- SeS2 (Pa-3): rev-vdW-DF2 density of states within about 0.4 eV of the Fermi level 0.422 states/eV per atom, energy relative to the R-3m structure 218.4 meV/atom
- Sc3VN4 (P2/c): DFT-PBEsol density of states within about 0.4 eV of the Fermi level 0.353 states/eV per atom, largest spin moment on one atom 0.593 μB
- Y2Co6Al3B (P-6m2): optB88-vdW density of states within about 0.4 eV of the Fermi level 0.981 states/eV per atom
- Fe3SnSe2 (P63/mmc), on the lattice of Fe3SnTe2: r2SCAN+rVV10 density of states within about 0.4 eV of the Fermi level 0.615 states/eV per atom, spin polarisation near the Fermi level -64.27 %, largest spin moment on one atom 3.065 μB, orbital moment of the most magnetic element 0.084 μB